Calculated properties

| compound | symmetry | method | result | experiment |
|---|---|---|---|---|
| monoclinic K2ThI4Br2 | C2/m, monoclinic | r2SCAN+rVV10 shifted to the HSE06 gap | static refractive index n(0) 1.93; electronic contribution to the dielectric constant 3.71; index of refraction at 589 nm 1.99; static electronic birefringence 0.061; refractive-index anisotropy at 589 nm 0.078; Abbe number Vd 18 | - |
| monoclinic C6H12F6N2OSi | P21, monoclinic | r2SCAN+rVV10 shifted to the HSE06 gap | static refractive index n(0) 1.58; electronic contribution to the dielectric constant 2.48; index of refraction at 589 nm 1.60; static electronic birefringence 0.153; refractive-index anisotropy at 589 nm 0.168; Abbe number Vd 36 | - |
| trigonal Ba2Cd2O2SeS | P3m1, trigonal | r2SCAN+rVV10 shifted to the HSE06 gap | static refractive index n(0) 2.17; electronic contribution to the dielectric constant 4.72; index of refraction at 589 nm 2.29; static electronic birefringence 0.143; refractive-index anisotropy at 589 nm 0.191; energy at which direct absorption first reaches 1 per micrometre 2.66 eV | - |
| rhombohedral ZnInAsTe | R3m, rhombohedral | r2SCAN+rVV10 shifted to the HSE06 gap | static refractive index n(0) 3.08; electronic contribution to the dielectric constant 9.51; index of refraction at 589 nm 3.44; static electronic birefringence 0.022; refractive-index anisotropy at 589 nm 0.005; energy at which direct absorption first reaches 1 per micrometre 1.07 eV | - |
| Na2CaNpSe4 | P2/m | r2SCAN+rVV10 shifted to the HSE06 gap | static refractive index n(0) 2.33; electronic contribution to the dielectric constant 5.44; index of refraction at 589 nm 2.54; static electronic birefringence 0.182; refractive-index anisotropy at 589 nm 0.266; energy at which direct absorption first reaches 1 per micrometre 2.34 eV | - |
| rhombohedral Li2InNpO6 | R3, rhombohedral | r2SCAN shifted to the HSE06 gap | static refractive index n(0) 2.16; electronic contribution to the dielectric constant 4.68; index of refraction at 589 nm 2.26; static electronic birefringence 0.001; refractive-index anisotropy at 589 nm 0.006; Abbe number Vd 15 | - |
| monoclinic TlLuP2S6 | P21, monoclinic | r2SCAN shifted to the HSE06 gap | static refractive index n(0) 2.45; electronic contribution to the dielectric constant 5.98; index of refraction at 589 nm 2.58; static electronic birefringence 0.077; refractive-index anisotropy at 589 nm 0.082; Abbe number Vd 14 | - |
| C20H13ClO3 | P-1 | r2SCAN+rVV10 shifted to the HSE06 gap | static refractive index n(0) 1.82; electronic contribution to the dielectric constant 3.32; index of refraction at 589 nm 1.88; static electronic birefringence 0.257; refractive-index anisotropy at 589 nm 0.294; Abbe number Vd 19 | - |
| monoclinic K2Ti2Se5 | C2/c, monoclinic | r2SCAN+rVV10 shifted to the HSE06 gap | static refractive index n(0) 2.72; electronic contribution to the dielectric constant 7.41; index of refraction at 589 nm 3.97; static electronic birefringence 0.197; refractive-index anisotropy at 589 nm 1.311; energy at which direct absorption first reaches 1 per micrometre 1.95 eV | - |
| Li3YSc2Se6 | C2/m | r2SCAN shifted to the HSE06 gap | static refractive index n(0) 2.56; electronic contribution to the dielectric constant 6.53; index of refraction at 589 nm 2.78; static electronic birefringence 0.147; refractive-index anisotropy at 589 nm 0.225; energy at which direct absorption first reaches 1 per micrometre 3.05 eV | - |
| cubic Y3Bi5O12 | I-43m, cubic | r2SCAN shifted to the HSE06 gap | static refractive index n(0) 2.18; electronic contribution to the dielectric constant 4.73; index of refraction at 589 nm 2.26; Abbe number Vd 18; energy at which direct absorption first reaches 1 per micrometre 3.89 eV; calculated blueshift of the absorption onset from the bandgap 0.00 eV | - |
| monoclinic Cs3Ba2NpO6 | C2/m, monoclinic | r2SCAN shifted to the HSE06 gap | static refractive index n(0) 1.88; electronic contribution to the dielectric constant 3.54; index of refraction at 589 nm 1.92; static electronic birefringence 0.039; refractive-index anisotropy at 589 nm 0.041; energy at which direct absorption first reaches 1 per micrometre 2.75 eV | - |
| trigonal AcNpTiO6 | P312, trigonal | r2SCAN shifted to the HSE06 gap | static refractive index n(0) 2.06; electronic contribution to the dielectric constant 4.24; index of refraction at 589 nm 2.13; static electronic birefringence 0.194; refractive-index anisotropy at 589 nm 0.248; Abbe number Vd 15 | - |
| elpasolite Rb2NaScF6 | - | r2SCAN shifted to the HSE06 gap | static refractive index n(0) 1.45; electronic contribution to the dielectric constant 2.11; index of refraction at 589 nm 1.46; Abbe number Vd 95; energy at which direct absorption first reaches 1 per micrometre 9.46 eV; calculated blueshift of the absorption onset from the bandgap 0.08 eV | - |
| rhombohedral Tl2ScInF6 | R-3, rhombohedral | r2SCAN shifted to the HSE06 gap | static refractive index n(0) 1.89; electronic contribution to the dielectric constant 3.56; index of refraction at 589 nm 1.96; static electronic birefringence 0.128; refractive-index anisotropy at 589 nm 0.177; Abbe number Vd 16 | - |
| Fr2AuAs | Cmcm | r2SCAN+rVV10 shifted to the HSE06 gap | static refractive index n(0) 2.74; electronic contribution to the dielectric constant 7.50; index of refraction at 589 nm 3.24; static electronic birefringence 0.405; refractive-index anisotropy at 589 nm 0.835; energy at which direct absorption first reaches 1 per micrometre 1.58 eV | - |
| monoclinic C6H8N2O2S2 | P21/c, monoclinic | r2SCAN+rVV10 shifted to the HSE06 gap | static refractive index n(0) 1.80; electronic contribution to the dielectric constant 3.23; index of refraction at 589 nm 1.84; static electronic birefringence 0.201; refractive-index anisotropy at 589 nm 0.243; Abbe number Vd 22 | - |
| Sn(SeO3)2 | R3 | r2SCAN+rVV10 shifted to the HSE06 gap | static refractive index n(0) 1.88; electronic contribution to the dielectric constant 3.53; index of refraction at 589 nm 1.92; static electronic birefringence 0.178; refractive-index anisotropy at 589 nm 0.191; Abbe number Vd 33 | - |
| orthorhombic LuTeAt | Pmmn, orthorhombic | r2SCAN shifted to the HSE06 gap + spin-orbit coupling | static refractive index n(0) 2.63; electronic contribution to the dielectric constant 6.91; index of refraction at 589 nm 3.03; static electronic birefringence 0.182; refractive-index anisotropy at 589 nm 0.413; energy at which direct absorption first reaches 1 per micrometre 2.30 eV | - |
| monoclinic K2MnVBr6 | P21/c, monoclinic | r2SCAN+U+rVV10 shifted to the HSE06 gap | static refractive index n(0) 1.85; electronic contribution to the dielectric constant 3.43; index of refraction at 589 nm 1.89; static electronic birefringence 0.005; refractive-index anisotropy at 589 nm 0.005; Abbe number Vd 29 | - |
| monoclinic SrAgBiTe3 | P21/m, monoclinic | r2SCAN shifted to the HSE06 gap + spin-orbit coupling | static refractive index n(0) 3.68; electronic contribution to the dielectric constant 13.5; index of refraction at 589 nm 4.28; static electronic birefringence 0.254; refractive-index anisotropy at 589 nm 0.783; energy at which direct absorption first reaches 1 per micrometre 0.94 eV | - |
| rhombohedral ZnSe | R3m, rhombohedral | r2SCAN shifted to the HSE06 gap | static refractive index n(0) 2.45; electronic contribution to the dielectric constant 6.01; index of refraction at 589 nm 2.61; static electronic birefringence 0.014; refractive-index anisotropy at 589 nm 0.013; energy at which direct absorption first reaches 1 per micrometre 2.50 eV | ZnSe (F-43m): refractive index = 2.66 (at 588 nm); ZnSe (cubic, F-43m): electronic permittivity = 5.9 |
| triclinic C22H19NOSe | P1, triclinic | r2SCAN+rVV10 shifted to the HSE06 gap | static refractive index n(0) 1.85; electronic contribution to the dielectric constant 3.40; index of refraction at 589 nm 1.92; static electronic birefringence 0.157; refractive-index anisotropy at 589 nm 0.142; Abbe number Vd 12 | - |
| monoclinic FeC6N6H4 | P21/c, monoclinic | r2SCAN+rVV10 shifted to the HSE06 gap | static refractive index n(0) 1.71; electronic contribution to the dielectric constant 2.94; index of refraction at 589 nm 1.74; static electronic birefringence 0.044; refractive-index anisotropy at 589 nm 0.046; Abbe number Vd 36 | - |
| cubic Fr2AgGaF6 | Fm-3m, cubic | r2SCAN shifted to the HSE06 gap | static refractive index n(0) 1.61; electronic contribution to the dielectric constant 2.59; index of refraction at 589 nm 1.62; Abbe number Vd 73; energy at which direct absorption first reaches 1 per micrometre 6.43 eV; calculated blueshift of the absorption onset from the bandgap 1.64 eV | - |
| trigonal KNaNpCl6 | P-31c, trigonal | r2SCAN+rVV10 shifted to the HSE06 gap | static refractive index n(0) 1.65; electronic contribution to the dielectric constant 2.72; index of refraction at 589 nm 1.67; static electronic birefringence 0.010; refractive-index anisotropy at 589 nm 0.011; Abbe number Vd 36 | - |
| trigonal RbAgHfF6 | P-31c, trigonal | r2SCAN shifted to the HSE06 gap | static refractive index n(0) 1.43; electronic contribution to the dielectric constant 2.06; index of refraction at 589 nm 1.44; static electronic birefringence 0.015; refractive-index anisotropy at 589 nm 0.016; Abbe number Vd 80 | - |
| orthorhombic Na2CaMoF8 | Pmmm, orthorhombic | r2SCAN+U shifted to the HSE06 gap | static refractive index n(0) 1.57; electronic contribution to the dielectric constant 2.46; index of refraction at 589 nm 1.59; static electronic birefringence 0.029; refractive-index anisotropy at 589 nm 0.034; Abbe number Vd 43 | - |
| monoclinic KCeVWO6 | Cm, monoclinic | r2SCAN+U shifted to the HSE06 gap | static refractive index n(0) 2.85; electronic contribution to the dielectric constant 8.15; index of refraction at 589 nm 3.22; static electronic birefringence 0.043; refractive-index anisotropy at 589 nm 1.802; energy at which direct absorption first reaches 1 per micrometre 1.53 eV | - |
| tetragonal Ra2IBrF2 | P4mm, tetragonal | r2SCAN+rVV10 shifted to the HSE06 gap | static refractive index n(0) 1.83; electronic contribution to the dielectric constant 3.34; index of refraction at 589 nm 1.86; static electronic birefringence 0.012; refractive-index anisotropy at 589 nm 0.013; Abbe number Vd 38 | - |
| orthorhombic BiMnO4 | Cmcm, orthorhombic | r2SCAN+U shifted to the HSE06 gap | static refractive index n(0) 2.38; electronic contribution to the dielectric constant 5.68; index of refraction at 589 nm 2.59; static electronic birefringence 0.192; refractive-index anisotropy at 589 nm 0.292; energy at which direct absorption first reaches 1 per micrometre 2.49 eV | - |
| triclinic Co3Fe4(PO4)6 | P-1, triclinic | r2SCAN+U shifted to the HSE06 gap | static refractive index n(0) 1.86; electronic contribution to the dielectric constant 3.46; index of refraction at 589 nm 1.92; static electronic birefringence 0.048; refractive-index anisotropy at 589 nm 0.057; Abbe number Vd 16 | - |